Calculated properties

Q: What does DFT-HSE06 give for Li3Ag2AuF6 (space group C2/m)?
A: The ΔEf is -2.01 eV per atom.

Q: What does DFT-r2SCAN give for In3Al3P5N (space group P3m1)?
A: The ΔEf is -0.48 eV per atom.

Q: What does DFT (LDA) give for Ta2ZrSi6 (space group C222)?
A: The ΔEf is -0.60 eV per atom.

Q: What does DFT (LDA) give for TiPd5Sb (space group P4/mmm)?
A: The ΔEf is -0.55 eV per atom.

Task: estimate the DFT-PBEsol result for V2InN (space group R-3m).
Answer: ΔEf -0.70 eV per atom

Task: estimate the DFT-PBEsol result for LiC2S2 (space group C2/m).
Answer: ΔEf -0.07 eV per atom

Q: What does PET-OMAD-S (machine-learned potential) give for Cu2ZnPbSe4 (space group I-4)?
A: The ΔEf is -0.29 eV per atom.

Q: What does RPA@r2SCAN give for CaMg2Au3 (space group P4/mmm)?
A: The ΔEf is -0.60 eV per atom.

Task: estimate the vdW-DF-C09 result for stannite Ag2ZnSnS4.
Answer: ΔEf -0.46 eV per atom

Task: estimate the DFT-r2SCAN result for Sc4YN5 (space group Immm).
Answer: ΔEf -2.14 eV per atom

Q: What does DFT-r2SCAN give for MoCo8 (space group I4/mmm)?
A: The ΔEf is 0.11 eV per atom.

Q: What does SevenNet-l3i5 (machine-learned potential) give for Mg2PdO4 (space group Cmmm)?
A: The ΔEf is -1.71 eV per atom.